Computed values

Task: estimate the r2SCAN+rVV10 result for the (100) face of Bi4Au2Rb (space group P42/mnm).
Answer: surface energy 0.43 J/m²

Task: estimate the DFT-r2SCAN result for the (121) surface of CuGeAsS (space group I212121).
Answer: surface energy 0.51 J/m²

Q: What does DFT-r2SCAN give for the (112) face of Cu2ThSi2 (space group I4/mmm)?
A: The surface energy is 1.50 J/m².

Q: What does DFT-PBEsol give for the (10-10) face of Ti3SiN2 (space group P63/mmc)?
A: The surface energy is 1.76 J/m².

Task: estimate the DFT-r2SCAN result for the (110) face of Ir5Fe11 (space group P4/mmm).
Answer: surface energy 2.51 J/m²

Q: What does DFT-r2SCAN give for the (0001) face of Cu6Y18GeSi5S42 (space group R3) (remark: may be polar)?
A: The surface energy is 0.88 J/m².

Q: What does DFT-r2SCAN give for the (310) face of Cu2Nd4O7 (space group C2/m)?
A: The surface energy is 0.94 J/m².

Q: What does DFT-r2SCAN give for the (213) face of Pt2FeTa (space group I4/mmm)?
A: The surface energy is 2.52 J/m².

Task: estimate the DFT-r2SCAN result for the (20-21) face of TiThGe3 (space group P63/mmc).
Answer: surface energy 1.19 J/m²

Task: estimate the r2SCAN+rVV10 result for the (11-3) surface of Cs2PbTe3 (space group C2/m) (remark: perhaps lowered by a distortion).
Answer: surface energy 0.23 J/m²

Q: What does DFT-r2SCAN give for the (100) face of Ni3Sc (space group Pm-3m)?
A: The surface energy is 2.16 J/m².

Q: What does DFT-r2SCAN give for the (111) face of TaZr15O32 (space group I222)?
A: The surface energy is 1.26 J/m².

Q: What does DFT-r2SCAN give for the (01-1) face of ZrSr4N4 (space group P-1)?
A: The surface energy is 0.89 J/m².

Task: estimate the DFT-PBEsol result for the (100) face of Cr3Si-type V3As.
Answer: surface energy 2.65 J/m²

Q: What does DFT-r2SCAN give for the (221) surface of L12 FePd3 (space group Pm-3m)?
A: The surface energy is 1.79 J/m².

Task: estimate the DFT-r2SCAN result for the (01-15) face of Ga2Zr5C3 (space group R-3m).
Answer: surface energy 1.97 J/m²

Q: What does DFT-r2SCAN give for the (101) face of Pd40HfMg8Sb7 (space group I4/mmm)?
A: The surface energy is 1.25 J/m².

Task: estimate the DFT-r2SCAN result for the (100) face of Cd2GeAs4 (space group Pnma).
Answer: surface energy 0.51 J/m²

Task: estimate the DFT-r2SCAN result for the (101) face of Ga7Mg16Ag8LuTe32 (space group I-42m).
Answer: surface energy 0.39 J/m²

Task: estimate the DFT-r2SCAN result for the (110) face of NbTa (space group Pm-3m).
Answer: surface energy 2.37 J/m²

Q: What does DFT-r2SCAN give for the (101) surface of Zn2Si2AsP3 (space group C2)?
A: The surface energy is 0.95 J/m².

Q: What does DFT-r2SCAN give for the (100) surface of ScMg2Ag (space group Fm-3m)?
A: The surface energy is 0.90 J/m².

Task: estimate the DFT-r2SCAN result for the (107) face of Rh3Ti4 (space group I4/mmm).
Answer: surface energy 1.90 J/m²

Task: estimate the r2SCAN+U+rVV10 result for the (110) surface of NbMo2O6 (space group P42nm).
Answer: surface energy 1.18 J/m²